Calculated properties

α-cristobalite SiO2(101) with 4.9 single silanols per nm², band of the antisymmetric Mo-Cl stretch of Cl bonded to Mo (the lower in wavenumber of 2 such; one mode per cell) at the reacting site before the step O-MoCl4* + H2O + H2O → O-MoCl3(OH)* + HCl + H2O (earlier: MoCl5 binds at O-H and loses Cl as HCl), 1.6 nm² cell by rev-vdW-DF2 => mean length of the bonds involved in the stretch 2.298 Å
clean Si(001)-2×1, band of the Si-C stretch of CH3 bonded to Si (mixed with the wag of SiH2 bonded to C and Ge; one mode per cell) at the reacting site after the step SiH3CH3(g) → SiH2CH3* + H* (at neighbouring atoms of two dimers in one row (bare Si and bare Ge)), 2.4 nm² cell by GGA-PBEsol (remark: the product may have lower forms) => mean length of the bonds involved in the stretch 1.875 Å